DFT results

* gas-phase reaction TaCl4(OH) → TaCl3(OH) + Cl: PBE0-D3(BJ) Ta-Cl bond distance to the departing ligand in the reactant complex 2.340 angstrom, total Wiberg-Mayer bond order to the dissociating ligand 0.88, relaxed force constant of the dissociating bond 201 N/m, net Bader charge on the leaving group in the reactant -0.59 e, electronic dissociation energy to frozen fragments 459 kJ/mol
* amorphous SiO2 with a surface Si-CH3 density of 4.1 nm⁻², O atom (in C11H20O2; bonded to H and C; donating an H bond to O) of reacted 2,2,6,6-tetramethyl-3,5-heptanedione (enol) (turned into C12H23O2 (with CH3 from the slab, on Si)), adsorbed at an areal density of 0.34/nm²: r2SCAN ΔSCF on r2SCAN+rVV10 geometries (remark: not checked against measurements; one small patch, and a learned potential made the glass; other products may be lower) core-level O 1s binding-energy shift (relative to O bonded to H and C in gaseous Hthd) -0.99 eV, initial-state part of the O 1s shift (relative to O bonded to H and C in gaseous Hthd) -0.45 eV, final-state (screening) part of the O 1s shift (relative to O bonded to H and C in gaseous Hthd) -0.54 eV
* 4H-SiC, Fe in an interstitial position (Fe_i), 4H structure, charge state -2, defect density 1e20 cm^-3, orientationally averaged, electron-phonon scattering not included: HSE06 (partly with r2SCAN force constants) + T-matrix and Boltzmann transport (remark: the same calculation in r2SCAN missed its lab check on dopants that give free carriers; the defect's scattering is probably a little low; from a small supercell, whose images affect the defect strongly) reduction in lattice thermal conductivity at 300 K 56 %, defect-induced thermal resistivity at 300 K 2.7 m K/kW
* amorphous In-Ga-Zn oxide (In:Ga:Zn = 2:3:1), O atom (of those within 4 Å) whose 1s level changes most at an O vacancy holding one H (charge -1; with two electrons trapped on metals): HSE06 ΔSCF on r2SCAN geometries (remark: not checked against measurements; a learned potential made the glass; without the cell's charged background, about 0.2 eV higher per unit of positive charge; most sites may ionize in a larger cell; some sites include a lasting rearrangement of the glass; most sites are probably less stable than at charge +1) O 1s BE shift vs. the defect-free film's O mean (average of 6 sites) -0.27 eV, lowest O 1s core-level shift among 6 sites, relative to the mean O 1s binding energy of the defect-free film -0.72 eV, O 1s chemical shift with respect to the average O 1s binding energy in the defect-free film, highest of 6 sites 0.48 eV
* clean RuAl(110), surface Ru atom (bonded to 6 Al and 4 Ru, and to C and O of the adsorbate; 0.1 Å above the adsorbate-free surface's top heavy atom) beside intact adsorbed CF3COOH, adsorbed at an areal density of 1.00/nm²: r2SCAN+rVV10 smallest bonded Ru–Al distance 2.54 angstrom, distance from Ru to its farthest bonded Al neighbor 2.72 angstrom, shortest Ru–Ru bond length 2.90 angstrom, upper end of the Ru–Ru bond-length range 3.04 angstrom, ruthenium–carbon bond distance to the adsorbate 2.05 angstrom, ruthenium–oxygen bond distance to the adsorbate 2.23 angstrom
* Li_i in a-SiCN:H ([H] = 39 at.%), charge state +1, averaged over cells: HSE06 on r2SCAN geometries (remark: not checked against measurements; the glass is a bond-switching model) Em for migration 10 Å away from the lowest-energy site 1.14 eV
* CuAl2 (θ phase) (211) twin boundary with Ti on Al sites, one impurity atom per 0.74 nm²: DFT-r2SCAN (remark: not checked against measurements) free-surface minus interface segregation energy per solute atom (Rice-Wang, negative = embrittling), with the most stable site on either fracture surface 0.55 eV, work of separation with solute minus that without, per area (solute at the most stable site of either fracture surface) 0.12 J/m^2, FS segregation energy of the solute from a substitutional site in bulk CuAl2, minimum-energy site on either fracture surface (negative = bound) -0.02 eV
* Pca2₁ ZrO2 with 6.25% Al on cation sites, compensated by vacancies on 1.56% of O sites, (111) film, +2% biaxial strain, Zr30Al2O63 SQS cell, single domain, axis 1 = long axis, axis 3 ∥ P (fluorite reference): DFT (LDA) (remark: not checked against measurements) elastic constant C11 285 GPa, elastic constant C22 355 GPa, elastic constant C33 378 GPa, elastic constant C23 121 GPa, elastic constant C13 91 GPa, elastic constant C12 101 GPa
* H-decorated O dangling bond at an Hf–O–Hf site near the interface of monolayer WSe2 capped with amorphous HfO2, at a depth of 1.6 Å in amorphous HfO2 from interface 1: HSE06+D3(BJ) (remark: one site in one model; a lower structure may be missing; not checked against measurements) energy required to remove the H atom to a free neutral atom at fixed defect charge 0 5.15 eV, binding energy (positive if bound) relative to a free H atom (Fermi level at the VBM of monolayer WSe2) 4.26 eV, binding energy (positive if bound) relative to a free H atom (Fermi level at mid-gap of monolayer WSe2) 3.39 eV, binding energy (positive if bound) relative to a free H atom (Fermi level at the CBM of monolayer WSe2) 2.52 eV
* (0001) face of ruthenium with 25% of its hcp hollows filled by oxygen in a 2×2 superstructure, C atom (bonded to 3 H and C) of intact adsorbed RuCpEt(CO)2, adsorbed at an areal density of 0.99/nm²: r2SCAN ΔSCF on r2SCAN+rVV10 geometries (remark: not checked against measurements; at best metastable, as a reacted form is lower; the hole is probably overscreened in this small cell) core-level C 1s binding-energy shift (relative to C bonded to 3 H and C in gaseous RuCpEt(CO)2, after adding the adsorbate-free surface's work function) -0.31 eV, final-state (screening) part of the C 1s shift (relative to C bonded to 3 H and C in gaseous RuCpEt(CO)2, after adding the adsorbate-free surface's work function) -1.44 eV
* amorphous Si3N4 with 4.3×10¹⁴ cm⁻² NH2 and 4.3×10¹⁴ cm⁻² NH, tetrakis(dimethylamido)molybdenum adsorbed, cell footprint 1.16 nm², gas pressure set to 10 Pa: transition-state theory on HSE06-D3(BJ)//r2SCAN+rVV10 (remark: not checked against measurements; one patch of a glass that a learned potential made; the reference surface relaxed to a lower form; the slab has a lower form) log10 of the fractional coverage of physisorbed or chemisorbed intact molecules in equilibrium with the gas at 250 °C, not counting reactions -5.9
* Mg2Ir5BeB2 (P4/mbm): DFT-r2SCAN a 9.208 angstrom, c 2.880 angstrom
* Σ13 (431)[-111] symmetric tilt grain boundary in rock-salt MgO: DFT-PBEsol (remark: from thin grains and few k-points, so it can be tenths of an eV off) highest occupied eigenvalue relative to the bulk VBM 0.52 eV, lowest empty level relative to the bulk CBM -1.00 eV
* the gas-phase ion-pair formation e⁻ + ZnH(CF3) → ZnH⁺ + CF3⁻ + e⁻: ωB97M-V//ωB97X-D3(BJ) (remark: not checked against measurements) 0 K thermochemical threshold energy 9.20 eV
* TiSi2 (No. 70), free-standing (001) nanofilm (thickness 0.64 nm), a < b < c, 3 atomic layers thick, ordered F adlayer on the top surface at 5.1 atoms/nm²: PBEsol on rescaled r2SCAN geometries (remark: not checked against measurements) energy of adsorption per fluorine atom from 1/2 F2, negative when bound, neglecting zero-point vibrations -4.38 eV
* second transition structure in the reaction where the HF2⁻ anion cleaves the Si–N bond of Si(OH)F2–NHSiH3 (a molecular model of silicon nitride) in water, 3 further explicit waters, etchant at 1 mol/L, associative path; at this point: H transfer: B3LYP-D4/C-PCM Si-N bond distance (bond to the leaving group) 1.792 angstrom, modulus of the imaginary frequency ωi 299 cm^-1
* B1 NbC, r2SCAN-relaxed structure: r2SCAN with spin–orbit coupling + Boltzmann transport with a constant mean free path (remark: not checked against measurements) orbital MR (B ⊥ I, Bλ = 100 T nm, three-axis average) 0.26 %, orbital MR (B ⊥ I, Bλ = 1000 T nm, three-axis average) 11 %, longitudinal orbital magnetoresistance Δρ/ρ at Bℓ = 100 T nm, averaged over three axes 0.090 %, longitudinal orbital magnetoresistance Δρ/ρ at Bℓ = 1000 T nm, averaged over three axes 3.0 %
* a-InGaZnO4 (low density, 5.53 g/cc), O atom (neighbours Zn at 1.96 Å (which has 4 O), In at 2.08 Å (4 O), In at 2.13 Å (5 O), In at 2.46 Å (5 O); 2.51 Å from the defect) at an O vacancy (charge +2; the missing O was bonded to 1 In, 1 Ga and 1 Zn; nearest metals Ga at 2.0 Å, Zn at 2.1 Å, In at 2.3 Å, Ga at 2.6 Å and Ga at 3.3 Å): LAK on r2SCAN geometries (remark: such values missed their lab check; a learned potential made the glass; includes a lasting rearrangement of the glass) ¹⁷O C_Q -3.39 MHz, EFG tensor asymmetry 0.39
* bare α-Al2O3(0001), F atom (in F4W; bonded to W, and to Al of the surface) of reacted WF6 (split into F4W (on Al and O) and 2 × F (on Al)), coverage 0.73 per nm²: r2SCAN ΔSCF on r2SCAN+rVV10 geometries (remark: its lab check passed, but had no case like this; other products may be lower) F 1s XPS binding energy referred to the vacuum level of the surface before adsorption and calibrated to a single measured peak 691.40 eV
* organosilicate glass (SiCOH) with one methyl group to three Si (modelled as Si30C10O55H30), reaction Si-CH3 + HCl → Si-Cl + CH4 of one molecule with one Si-CH3 bond, mean over 3 typical bonds: rev-vdW-DF2 on r2SCAN+rVV10 geometries (remark: barely checked against measurements; the glass is a bond-switching model; probably about 0.2 eV too low, to judge by coupled cluster on molecules) ΔE‡ (relative to the separated gas molecule and glass) 1.74 eV, E_act with respect to the molecule's most favorable state next to the bond 1.95 eV
* gaseous ZnMe2(NH3)⁺, doublet, cation of: amminedimethylzinc: ωB97X-D3(BJ) maximum Hirshfeld spin on an individual methyl ligand 0.68, net Hirshfeld spin of the NH3 fragment 0.01
* MoSi2, (1 1 -1) free surface, C11b structure, unreconstructed, vicinal to (110), lowest-energy edge termination in PBEsol at midway chemical potentials, whose least coordinated atom is Si with 5 neighbours, with 1 more Si atom per period than the crystal and its terraces would have: DFT-PBEsol (remark: not checked against measurements) γ_surf (chemical potentials midway between the pure elements' limits) 2.40 J/m^2
* Mo(CO)2(NO)* fragmentation step giving Mo(CO)(NO)* + CO* on an Mo(110) slab: RPBE//rev-vdW-DF2 (remark: this method puts whole depositions too far uphill) reaction energy E_rxn, non-interacting separate adsorbates 0.01 eV
* GaN (wurtzite), Zn content 16.7% and Zr content 16.7% of cation sites, zero external stress, random alloy modelled by one Ga32Zn8Zr8N48 SQS, no domain walls: DFT-PBEsol (remark: not checked against measurements) piezoelectric tensor component e33 1.82 C/m², piezoelectric tensor component e31 -0.53 C/m², piezoelectric tensor component e15 -0.28 C/m², clamped-film piezoelectric coefficient e31,f -1.33 C/m²
* Ir(111) surface with a 1/4 ML (2×2) oxygen overlayer in fcc hollow sites, Co atom (bonded to 5 C and Co) of intact adsorbed dicobalt hexacarbonyl tert-butylacetylene, adsorbed at an areal density of 0.98/nm²: r2SCAN+rVV10 (remark: at best metastable, as a reacted form is lower) smallest bonded Co–C distance 1.77 angstrom, distance from Co to its farthest bonded C neighbor 2.04 angstrom, bonded Co–Co distance 2.45 angstrom, vertical distance above the highest heavy atom of the adsorbate-free surface 2.5 angstrom
* t-phase Hf0.5Zr0.5O2 (space group P42/nmc) with 6.25 cation% Ce, lattice-matched to the polar phase's (111) plane under 0% biaxial strain, own minimum-energy orientation, cation disorder from a single Hf15Zr15Ce2O64 SQS: HSE06 on r2SCAN+rVV10 geometries (remark: not checked against measurements) energy of the highest filled state with respect to the polar Pca2_1 film's, with the anions as the alignment reference -0.20 eV, conduction band minimum relative to that of the polar Pca21 film (aligned at the anions) 0.09 eV
* gas-phase reaction CH3CH2OH → C2H4 + H2O: transition-state theory on PBE0-D3(BJ) with Lindemann falloff (remark: the same calculation in ωB97M-V missed its lab check on main-group rates) log10(k/s⁻¹) at 300 °C and 100 Pa N2 -10.9
* gas-phase dissociation SiH(OMe) → Si(OMe) + H: B2GP-PLYP-D3(BJ)//ωB97X-D3(BJ) (remark: not checked against measurements) bond dissociation energy D_0 3.08 eV
* OH⁻-mediated Si–O bond breaking with N(CH3)4⁺ participation in the SiO2 model compound Si(OH)3-OSiH3 in water, associative mechanism, 3 additional explicit waters, preformed etchant complex at 1 mol/L: ωB97M-V/SMD//B3LYP-D4 (remark: this method missed its lab check) Eel(reactant complex) − Eel(separated reactants) -95.7 kJ/mol, electronic energy of transition state 1 (silicon–oxygen bond formation) referenced to the infinitely separated reactants -48.6 kJ/mol, ΔE_elec of the intermediate (adduct) vs. separated reactants -85.4 kJ/mol, electronic energy of TS2 (Si-O bond cleavage) relative to the separated reactants -54.9 kJ/mol, Eel(product complex) − Eel(separated reactants) -96.8 kJ/mol
* CH2CCHCH(ads) → CH2CCHC(ads) + H(ads) on the Rh(111) surface: harmonic transition-state theory on rev-vdW-DF2 (remark: this method missed its lab check on barriers) log10 of the forward rate coefficient in s⁻¹ at 200 °C 8.6, log10 of the forward rate coefficient in s⁻¹ at 300 °C 9.4, log10 of the forward rate coefficient in s⁻¹ at 400 °C 10.0, lg(k_rev/s⁻¹) at 300 °C, site-normalised, unit coverages 8.4
* Ir/GaN(10-10) (single adatom, bare surface): r2SCAN+rVV10 shortest adatom–N bond length at the global-minimum site 1.89 angstrom, had at the global-minimum site (zero at the clean surface's outermost atom) 1.55 angstrom, Bader charge at the most stable site -0.05 e, magnitude of the adatom's Hirshfeld magnetic moment (spin only) at the lowest-energy site 0.90 μB
* gaseous [CuBr]2, name: copper monobromide dimer: ωB97M-V//ωB97X-D3(BJ) vertical ionization potential 9.16 eV